Calculated properties

* H3SeBr (R3m): r2SCAN+D3(BJ) (remark: doubtful: it relaxed to a cell whose proportions differ from the given one's by over 8%) C44 9.52 GPa, VRH Poisson's ratio 0.302
* Ti3Sn2N5 (C2/m), (100) surface, 20.0 Å film: BEEF-vdW (remark: doubtful: it includes the strain energy of another functional's geometry) γ_surf -1.7 J/m2
* Nb2CSe2 (P-3m1), N substituting for C, 25% N: OFR2 density of states within about 0.4 eV of the Fermi energy 0.257 states/eV per atom
* Pt2Sn5, (10-11) film, about 8 Å thick: SG4 calculated VBM–CBM gap 0.0 eV
* Cs2Rb2Na8As3P (Fmm2): DFT (r2SCAN) average electron effective mass 0.14 m0
* tetragonal Mg4ScSe5 (I4/mmm): PET-OMat-S (machine-learned potential) cell volume per atom 21 A^3/atom
* rock-salt tantalum carbide, Sb dopant on a Ta site, on 1 of 27 sublattice sites: SG4 density of states within about 0.4 eV of the Fermi energy 0.281 states/eV per atom
* tetragonal Ta2MoSi2(100) (P4/mbm), d_slab = 9.8 Å: HSE03 (remark: doubtful: it includes the strain energy of another functional's geometry) γ_surf 2.6 J/m2
* VCoPtPd (I-4m2): vdW-DF-cx (remark: doubtful) density of states within about 0.2 eV of the Fermi energy 0.993 states/eV per atom, mean Fermi velocity ⟨vF⟩ 2.558 10⁵ m/s, spin polarization near EF -42.98 %, maximum local spin moment 0.957 Bohr magnetons
* tetragonal Ti2V2Mn (I4/mmm): DFT (PBEsol) C33 266.8 GPa, C44 10.78 GPa, VRH Poisson's ratio 0.404
* orthorhombic HfTiBi (Pnma), neutral Bi-on-Hf antisite defect, 24-atom cell, chemical potentials of the pure elements: r2SCAN+SOC (remark: doubtful: it includes the strain energy of another functional's geometry) E_f 2.3 eV
* cubic Fr2VBr6 (Fm-3m), Ga dopant on a vanadium site, on 1 of 4 sublattice sites: DFT (r2SCAN) unit cell dimension a 10.93 Å, mean dopant–neighbour distance over the 6 closest atoms 2.564 Å, per-atom volume change ΔV/V0 0.941 %
* rhombohedral InCrO2(11-20) (R-3m), d_slab = 9.0 Å: DFT-LDA magnetic moment 0.7 μB/atom
* ZrRu17 (C2/m), close pair: DFT (PBEsol) density of states within about 0.4 eV of the Fermi energy 0.866 states/eV per atom
* Ca3IrAl3Si2, (10-10) slab, ≈12-Å-thick layer with the outermost Ca substituted by Sr, indices in the ordered crystal's lattice basis: BLYP calculated VBM–CBM gap 0.0 eV
* tetragonal HfNi4Si2 (P42/mnm), neutral Ni-on-Si antisite defect, 28-atom simulation cell: DFT (PBEsol) density of states within about 0.4 eV of the Fermi energy 0.759 states/eV per atom
* rhombohedral Ti6Ni7(10-11) (R-3m), d_slab = 4.0 Å: hybrid DFT (HSE06) (remark: doubtful: it includes the strain energy of another functional's geometry) γ_surf 2.4 J/m2
* monoclinic Ge3Si (P21/m): hybrid DFT (HSE06) calculated VBM–CBM gap 0.8 eV
* In2Al3PAs4 (Cm): MACE-MPA-0 (machine-learned potential) Debye temperature (elastic) 301.0 K
* La6SnO12 (R-3), neutral O interstitial, 38-atom cell: DFT (PBEsol) density of states within about 0.4 eV of the Fermi energy 0.809 states/eV per atom
* Ta4MoCr (P4/mmm): DFT (r2SCAN) unit cell dimension a 3.183 Å, length of lattice vector c 9.755 Å, ρ 14.65 g/cm3, average nearest-neighbor distance 2.724 Å, minimum nearest-neighbour distance 2.697 Å
* tetragonal FeRhAl2(110) (P4/mmm), d_slab = 6.2 Å: DFT (r2SCAN) γ_surf 1.9 J/m2
* tetragonal Fr2MoOCl5(100) (I4mm), d_slab = 10.9 Å: DFT (r2SCAN) calculated VBM–CBM gap 1.3 eV
* orthorhombic K2CuNbSe4(100) (Fddd), d_slab = 7.1 Å: hybrid DFT (HSE06) (remark: doubtful: it includes the strain energy of another functional's geometry) γ_surf 0.9 J/m2
* hexagonal Pd3Cu(0001) (P63/mmc), d_slab = 6.7 Å: MEAM (force field) γ_surf 1.3 J/m2
* monoclinic Ga4Al2P3Sb3 (Cm), Ge dopant on an Al site (next to 2 P and 2 Sb), on 1 of 6 sublattice sites: hybrid DFT (HSE06) calculated width of the largest electronic gap close to EF 0.271 eV, calculated energy gap between occupied and unoccupied states 0.000 eV
* tetragonal Ni5SnGe (P4/mmm), Sb dopant on a Ge site, on 1 of 4 sublattice sites: DFT (r2SCAN) (remark: doubtful: the average over energy may be far from the value at the Fermi level itself, and can even change the other way) density of states within about 0.4 eV of the Fermi energy 0.409 states/eV per atom
* In4Al3GaS6Se2, nanosheet: TPSS calculated VBM–CBM gap 2.2 eV
* tetragonal BaMg2Bi2(101) (I4/mmm), d_slab = 17.6 Å: DFT (r2SCAN) electron affinity (EA) 3.7 eV
* tetragonal lanthanum tantalate(001) (I41/a), d_slab = 11.5 Å: DFT (PBEsol) γ_surf 0.8 J/m2
* rhombohedral Pd3SbO8 (R-3m), neutral He interstitial defect, 24-atom simulation cell: DFT (r2SCAN) density of states within about 0.4 eV of the Fermi energy 0.432 states/eV per atom
* FeNi2W (P4/mmm): vdW-DF2 (remark: doubtful: it includes the strain energy of another functional's geometry) ΔEf 0.1 eV atom⁻¹